Crystal	Case	Theory	Remark	Result
clean amorphous InGaZnO4	N atom (bonded to 2 C and Hf, and to Ga of the surface) of intact adsorbed Hf(NMe2)4, surface coverage 0.86 nm⁻²	HSE06 ΔSCF on r2SCAN+rVV10 geometries	its lab check passed, but had no case like this; one small patch, and a learned potential made the glass; partly dissociated, with a bond stretched by over 18%	core-level N 1s binding energy (from the vacuum level of the adsorbate-free surface, calibrated to one measured line) 404.19 eV
a-SiC:H with 42 at.% H (modeled as Si40C44H60)	reaction Si-CH3 + NH3 → Si-NH2 + CH4 of one molecule with one Si-CH3 bond, at one 1.86 Å bond picked for a low product, with the attacked Si bonded to 4 C, and the leaving C to 3 H and 1 Si at angles of 107°, 113° and 114° to the bond	PBE0-D3(BJ) on r2SCAN+rVV10 geometries	not checked against measurements; the glass is a bond-switching model	energy of the molecule beside the bond before it reacts (relative to the free gas and the empty glass) 0.32 eV